Computed values

According to DFT-HSE06, substitutional vanadium in cubic diamond (carbon) (charge -1, spin 1, about Td symmetry, nucleus: C with 4 C at 1.52 to 1.55 Å, 3.92 Å from the atom with the most spin, mean of 12 alike) has a ¹³C hyperfine A-tensor eigenvalue closest to zero of -0.19 MHz, an intermediate-magnitude principal value of the ¹³C hyperfine tensor of -0.25 MHz, a ¹³C hyperfine tensor eigenvalue with the largest absolute value of 0.75 MHz and a core-polarization contribution to the ¹³C isotropic hyperfine coupling constant of -0.03 MHz.
According to DFT-HSE06, Al on Si's site next to Mg on Si's site in 4H-SiC [P63mc] (4H polytype, charge 0, spin 3/2, on the hexagonal site of Si and the quasi-cubic site of Si, about Cs symmetry, nucleus: C with 3 Si at 1.85 Å and 1 Al at 1.99 Å, 3.03 Å from the atom with the most spin) has a ¹³C hyperfine A-tensor eigenvalue closest to zero of 3.08 MHz, an intermediate-magnitude principal value of the ¹³C hyperfine tensor of 3.25 MHz, a ¹³C hyperfine tensor eigenvalue with the largest absolute value of 10.6 MHz and a core-polarization contribution to the ¹³C isotropic hyperfine coupling constant of -2.72 MHz.